Calculated properties

When La₃Ti₄O₁₂ [R32] is calculated with r2SCAN, the average volume per atom is 12.4 Å^3/atom.
When the magnesium iodide (0001)/arsenic telluride (001) interface is calculated with r2SCAN+rVV10 with HSE06 band edges, the valence-band offset (MgI₂ minus As₂Te₃) is -1.93 eV and the conduction-band offset (MgI₂ minus As₂Te₃) is 1.54 eV.
When a stack with a mixed oxide of barium (75%) and bismuth (25%) between amorphous SiO₂ and amorphous HfO₂ is calculated with r2SCAN (remark: a learned potential made the glass), the threshold-voltage change (ΔVTH) is -1.26 V, the increase in stack thickness is 3.12 Å and the energy difference ΔE per cation relative to the parent oxide crystal is -1.20 eV.
When ThNi₂(10-11) on top of AlGaN₂(010) [wurtzite (10-10)] is calculated with r2SCAN+rVV10 (remark: this method failed a lab check: work of separation), the work of separation is 3.02 J/m^2.
When ditungsten carbide (010) on top of boron subphosphide (10-11) is calculated with r2SCAN+rVV10, the minimum atom–atom distance between film and substrate is 1.64 Å and the interfacial dipole is -1.03 eV.
We ran r2SCAN+rVV10 with HSE06 band edges on P63/mmc Ti2AlN(0001) on P63/mmc InGaO3(0001) (remark: this method failed a lab check: a barrier's change between two metals on one substrate) and found that its n-type SBH is -0.181 eV and its p-type SBH is 3.48 eV.
We ran r2SCAN+rVV10 with HSE06 band edges on antimony telluride monolayer contacted by ruthenium dioxide (110) (remark: the sheet didn't stay whole; this method failed a lab check: a barrier's change between two contacts, against spectra) and found that its n-type SBH is 0.282 eV and its p-type SBH is 0.452 eV.
We ran r2SCAN+rVV10 on calcium oxide (100) on top of CaGeN₂(001) and found that its work of separation is 0.795 J/m^2, its minimum atom–atom distance between film and substrate is 2.36 Å and its interfacial dipole is -1.26 eV.
When R-3c TeO3(01-12) on Pnna GeAsSe(001), fit 2 is calculated with r2SCAN+rVV10, the work of separation is 1.05 J/m^2, the minimum atom–atom distance between film and substrate is 1.73 Å and the interfacial dipole is 3.66 eV.
When the nickel monosilicide (001)/zinc fluoride (100) contact is calculated with r2SCAN+rVV10 with HSE06 band edges (remark: this method failed a lab check: a barrier's change between two metals on one substrate), the n-type SBH is 1.64 eV and the p-type SBH is 4.52 eV.
When Fm-3m Ir(111) on Fm-3m DyH2(111) is calculated with r2SCAN+rVV10, the work of separation is 3.63 J/m^2, the minimum atom–atom distance between film and substrate is 1.68 Å and the Φ(Ir) − Φ(DyH₂) is 2.62 eV.
We ran r2SCAN+rVV10 with HSE06 band edges on the magnesium germanium nitride (010)/AlGa₃N₄(010) [wurtzite (11-20)] interface and found that its valence-band offset (MgGeN₂ minus AlGa₃N₄) is -0.486 eV and its conduction-band offset (MgGeN₂ minus AlGa₃N₄) is -0.0531 eV.
When BaAg₂(011) on top of NbIr(101) is calculated with r2SCAN+rVV10, the work of separation is 1.82 J/m^2, the minimum atom–atom distance between film and substrate is 2.76 Å and the Φ(BaAg₂) − Φ(NbIr) is -1.96 eV.
When P42/mnm RuO2(100) on P42/mnm TiO2(100), fit 3 is calculated with r2SCAN+rVV10 (remark: this method failed a lab check: work of separation), the work of separation is 2.80 J/m^2.
When Ru₅Si₃(010) on top of calcium hydride iodide (001) is calculated with r2SCAN+rVV10 (remark: this method failed a lab check: work of separation), the work of separation is 0.477 J/m^2.
We ran r2SCAN+rVV10 with HSE06 band edges on the strontium fluoride (110)/cubic cadmium sulfide (110) interface and found that its valence-band offset (SrF₂ minus CdS) is -3.56 eV and its conduction-band offset (SrF₂ minus CdS) is 3.40 eV.
When Mg(0001) on HfC(110) (rock salt structure) is calculated with r2SCAN+rVV10, the vertical distance across the interface is 2.09 Å.
We ran r2SCAN+rVV10 on K₂HgO₂(101) on top of Rb₂HgO₂(110) and found that its work of separation is 0.420 J/m^2, its minimum atom–atom distance between film and substrate is 2.58 Å and its interfacial dipole is -1.05 eV.
When the titanium silicon carbide/InGaAs₂(110) metal-semiconductor junction is calculated with r2SCAN, the interfacial energy is -0.561 J/m^2.
When tantalum diantimonide (001) on top of zinc orthostannate (100) [spinel (110)], coincidence cell 2 is calculated with r2SCAN+rVV10 (remark: this method failed a lab check: work of separation), the work of separation is 2.66 J/m^2.
We ran r2SCAN+rVV10 with HSE06 band edges on the LaRh(111)/magnesium oxide (100) contact, coincidence cell 2 (remark: this method failed a lab check: a barrier's change between two metals on one substrate) and found that its n-type SBH is 2.68 eV and its p-type SBH is 4.02 eV.
We ran r2SCAN+rVV10 on nickel germanide (011) on top of hexagonal cadmium sulfide (10-10) and found that its minimum atom–atom distance between film and substrate is 2.33 Å and its interfacial dipole is -0.204 eV.
When Ni9Ge2Si [P4/mmm] is calculated with r2SCAN (remark: the magnetic order is undecided), the total magnetic moment per atom is 0.03 μB per atom.
When the PtAl(110)/cubic zinc sulfide (110) contact is calculated with r2SCAN+rVV10 with HSE06 band edges (remark: this method failed a lab check: a barrier's change between two metals on one substrate), the n-type SBH is 1.50 eV and the p-type SBH is 1.90 eV.
We ran r2SCAN+rVV10 on Fm-3m KF(100) on Pa-3 SrN2O6(110), fit 2 and found that its work of separation is 0.316 J/m^2, its minimum atom–atom distance between film and substrate is 2.34 Å and its interfacial dipole is -1.21 eV.
When a Sc₃P(011) slab [Pnma] is calculated with r2SCAN, the γ_surf is 1.40 J/m^2.
We ran r2SCAN+rVV10 with HSE06 band edges on the zinc selenide (100)/tetragonal hafnium oxide (001) interface and found that its valence-band offset (ZnSe minus HfO₂) is 3.69 eV and its conduction-band offset (ZnSe minus HfO₂) is -0.275 eV.
We ran r2SCAN+rVV10 with HSE06 band edges on the aluminum fluoride (0001)/cadmium fluoride (111) interface, coincidence cell 2 and found that its valence-band offset (AlF₃ minus CdF₂) is -1.39 eV and its conduction-band offset (AlF₃ minus CdF₂) is 4.13 eV.
We ran r2SCAN+rVV10 on lithium fluoride (100) on top of neodymium oxychloride (001) and found that its work of separation is 0.192 J/m^2, its minimum atom–atom distance between film and substrate is 3.19 Å and its interfacial dipole is -0.249 eV.
We ran r2SCAN+rVV10 with HSE06 band edges on Fd-3m ZnGa2O4(100) on P63mc InN(11-20) and found that its valence-band offset (ZnGa₂O₄ minus InN) is -2.29 eV and its conduction-band offset (ZnGa₂O₄ minus InN) is 1.45 eV.
We ran r2SCAN+rVV10 on LaRh(111) on top of calcium oxide (100) and found that its minimum atom–atom distance between film and substrate is 2.27 Å and its interfacial dipole is 1.57 eV.
When Sc₆Ni₃Bi₄ [P-4m2] is calculated with r2SCAN+rVV10, the ρ is 7.83 g/cc, the energy relative to competing phases is 100 meV atom⁻¹, the cohesive energy Ec is 4.48 eV per atom and the DOS at EF is 0.35 per eV per atom.